amorphous InGaZnO4 of low density (5.24 g/cm³), O atom (bonded to 3 In and 1 Ga; 3.60 Å from the defect) at interstitial H (charge -1; as a hydroxyl; nearest metals Zn at 2.4 Å, In at 2.7 Å, Zn at 2.8 Å, In at 2.9 Å and In at 2.9 Å)
functional: DFT-r2SCAN
remark: such values missed their lab check; a learned potential made the glass; it may ionize in a larger cell; metals trap two of the electrons, and in HSE06 such forms are almost never as stable as charge +1
oxygen-17 quadrupolar coupling C_Q: -2.56 MHz
asymmetry parameter η of the electric field gradient tensor: 0.76